Simulation summary

* AgHg2GaS4 (I-42m, #121): HSE06 + spin-orbit coupling equilibrium electron-hole pair density of the undoped crystal at 900 K 2.7e+16 per cm³
* MgHfN2 (I41/amd, #141): r²SCAN + spin-orbit coupling equilibrium electron-hole pair density of the undoped crystal at 600 K 5.7e+14 per cm³, equilibrium electron-hole pair density of the undoped crystal at 900 K 4.5e+16 per cm³
* CdGeAsP (I212121, #24): HSE06 + spin-orbit coupling equilibrium electron-hole pair density of the undoped crystal at 600 K 2e+14 per cm³, equilibrium electron-hole pair density of the undoped crystal at 900 K 1.6e+16 per cm³
* gamma-germanium selenide: r²SCAN + spin-orbit coupling (remark: The undoped crystal's own electrons and holes change the coefficient by 10 μV/K or more up to 10¹⁹ per cm³ at 300 K, up to 10²⁰ at 600 K and up to 10²⁰ at 900 K, and the second set's often at heavier doping and lower temperature too. Those values, of which some even have their sign reversed, hang on the gap, and on giving electrons and holes the same relaxation time. r2SCAN usually makes a gap too narrow. HSE06 gives these bands a gap of 0.21 eV) equilibrium electron-hole pair density of the undoped crystal at 300 K 4e+18 per cm³, equilibrium electron-hole pair density of the undoped crystal at 600 K 2.4e+19 per cm³, equilibrium electron-hole pair density of the undoped crystal at 900 K 5.5e+19 per cm³
* Cu2GaAlSe4 (I-4, #82): HSE06 + spin-orbit coupling equilibrium electron-hole pair density of the undoped crystal at 900 K 5.3e+14 per cm³
* BaSeS2 (P-421m): r²SCAN + spin-orbit coupling equilibrium electron-hole pair density of the undoped crystal at 900 K 1.1e+16 per cm³
* AlSiSe (R-3m): HSE06 + spin-orbit coupling equilibrium electron-hole pair density of the undoped crystal at 900 K 2.1e+15 per cm³
* SrIn2P2 (P63/mmc): HSE06 + spin-orbit coupling equilibrium electron-hole pair density of the undoped crystal at 600 K 3.3e+14 per cm³, equilibrium electron-hole pair density of the undoped crystal at 900 K 2.8e+16 per cm³
* HgSnS (P21/m, #11): HSE06 + spin-orbit coupling equilibrium electron-hole pair density of the undoped crystal at 300 K 5.9e+19 per cm³, equilibrium electron-hole pair density of the undoped crystal at 600 K 8.2e+19 per cm³, equilibrium electron-hole pair density of the undoped crystal at 900 K 1.2e+20 per cm³
* AgZnInTe3 (Cm, #8): r²SCAN + spin-orbit coupling (remark: The undoped crystal's own electrons and holes change the coefficient by 10 μV/K or more up to 10¹⁸ per cm³ at 600 K and up to 10¹⁹ at 900 K, and the second set's often at heavier doping and lower temperature too. Those values hang on the gap, and on giving electrons and holes the same relaxation time. r2SCAN usually makes a gap too narrow. HSE06 gives these bands a gap of 0.87 eV) equilibrium electron-hole pair density of the undoped crystal at 300 K 1.9e+14 per cm³, equilibrium electron-hole pair density of the undoped crystal at 600 K 7.8e+16 per cm³, equilibrium electron-hole pair density of the undoped crystal at 900 K 8.7e+17 per cm³
* 1T-ZrS2 (P-3m1): HSE06 + spin-orbit coupling equilibrium electron-hole pair density of the undoped crystal at 900 K 9.5e+15 per cm³
* GaAl4Sb5 (Imm2, #44): HSE06 + spin-orbit coupling equilibrium electron-hole pair density of the undoped crystal at 900 K 1.3e+16 per cm³
* silver metasilicate (P212121, #19): r²SCAN + spin-orbit coupling (remark: The undoped crystal's own electrons and holes change the coefficient by 10 μV/K or more up to 10¹⁹ per cm³ at 900 K, and the second set's often at heavier doping and lower temperature too. Those values, of which some even have their sign reversed, hang on the gap, and on giving electrons and holes the same relaxation time. r2SCAN usually makes a gap too narrow. HSE06 gives these bands a gap of 2.00 eV) equilibrium electron-hole pair density of the undoped crystal at 600 K 8.9e+15 per cm³, equilibrium electron-hole pair density of the undoped crystal at 900 K 4.4e+17 per cm³
* BaIn (Cmcm, #63): r²SCAN + spin-orbit coupling (remark: The undoped crystal's own electrons and holes change the coefficient by 10 μV/K or more up to 10²¹ per cm³ at 300 K, up to 10²¹ at 600 K and up to 10²¹ at 900 K, and the second set's often at heavier doping and lower temperature too. Those values, of which some even have their sign reversed, hang on the overlap, and on giving electrons and holes the same relaxation time. r2SCAN can close a real gap. HSE06 gives these bands no gap) equilibrium electron-hole pair density of the undoped crystal at 300 K 4.6e+20 per cm³, equilibrium electron-hole pair density of the undoped crystal at 600 K 5.4e+20 per cm³, equilibrium electron-hole pair density of the undoped crystal at 900 K 6.7e+20 per cm³
* BaAg2SnSe3S (P1, #1): r²SCAN + spin-orbit coupling (remark: The undoped crystal's own electrons and holes change the coefficient by 10 μV/K or more up to 10¹⁸ per cm³ at 600 K and up to 10¹⁹ at 900 K, and the second set's often at heavier doping and lower temperature too. Those values hang on the gap, and on giving electrons and holes the same relaxation time. r2SCAN usually makes a gap too narrow. HSE06 gives these bands a gap of 0.98 eV) equilibrium electron-hole pair density of the undoped crystal at 300 K 2.6e+14 per cm³, equilibrium electron-hole pair density of the undoped crystal at 600 K 1.1e+17 per cm³, equilibrium electron-hole pair density of the undoped crystal at 900 K 1.3e+18 per cm³
* BaLaCuTeSe2 (Cmcm, #63): r²SCAN + spin-orbit coupling (remark: The undoped crystal's own electrons and holes change the coefficient by 10 μV/K or more up to 10¹⁸ per cm³ at 900 K, and the second set's often at heavier doping and lower temperature too. Those values hang on the gap, and on giving electrons and holes the same relaxation time. r2SCAN usually makes a gap too narrow. HSE06 gives these bands a gap of 1.56 eV) equilibrium electron-hole pair density of the undoped crystal at 600 K 6.2e+14 per cm³, equilibrium electron-hole pair density of the undoped crystal at 900 K 6.2e+16 per cm³
* ErPtSb (F-43m): HSE equilibrium electron-hole pair density of the undoped crystal at 600 K 2.9e+16 per cm³, equilibrium electron-hole pair density of the undoped crystal at 900 K 7.8e+17 per cm³
* scandium(III) sulfide (C2/c, #15): r²SCAN + spin-orbit coupling equilibrium electron-hole pair density of the undoped crystal at 600 K 1.3e+14 per cm³, equilibrium electron-hole pair density of the undoped crystal at 900 K 2.9e+16 per cm³
* AgPt2S4 (P2/m): r²SCAN + spin-orbit coupling (remark: The undoped crystal's own electrons and holes change the coefficient by 10 μV/K or more up to 10¹⁸ per cm³ at 600 K and up to 10¹⁹ at 900 K, and the second set's often at heavier doping and lower temperature too. Those values, of which some even have their sign reversed, hang on the gap, and on giving electrons and holes the same relaxation time. r2SCAN usually makes a gap too narrow. HSE06 gives these bands a gap of 1.12 eV) equilibrium electron-hole pair density of the undoped crystal at 300 K 1.5e+15 per cm³, equilibrium electron-hole pair density of the undoped crystal at 600 K 5.2e+17 per cm³, equilibrium electron-hole pair density of the undoped crystal at 900 K 5.7e+18 per cm³
* Mg5Pd10Si16 (F-43m, #216): HSE06 + spin-orbit coupling equilibrium electron-hole pair density of the undoped crystal at 300 K 3.7e+20 per cm³, equilibrium electron-hole pair density of the undoped crystal at 600 K 5.3e+20 per cm³, equilibrium electron-hole pair density of the undoped crystal at 900 K 7.3e+20 per cm³
* Ag3InGa2Se6 (I-4): HSE06 + spin-orbit coupling equilibrium electron-hole pair density of the undoped crystal at 900 K 1.3e+16 per cm³
* ullmannite-type IrSbSe: HSE06 + spin-orbit coupling equilibrium electron-hole pair density of the undoped crystal at 900 K 4.6e+15 per cm³
* MgInGaTe4 (I-4, #82): HSE06 + spin-orbit coupling equilibrium electron-hole pair density of the undoped crystal at 900 K 8e+14 per cm³
* Zn2PdO4 (Imma, #74): r²SCAN + spin-orbit coupling (remark: The undoped crystal's own electrons and holes change the coefficient by 10 μV/K or more up to 10¹⁸ per cm³ at 300 K, up to 10²⁰ at 600 K and up to 10²⁰ at 900 K, and the second set's often at heavier doping and lower temperature too. Those values, of which some even have their sign reversed, hang on the gap, and on giving electrons and holes the same relaxation time. r2SCAN usually makes a gap too narrow. HSE06 gives these bands a gap of 1.53 eV) equilibrium electron-hole pair density of the undoped crystal at 300 K 1.9e+17 per cm³, equilibrium electron-hole pair density of the undoped crystal at 600 K 9e+18 per cm³, equilibrium electron-hole pair density of the undoped crystal at 900 K 5e+19 per cm³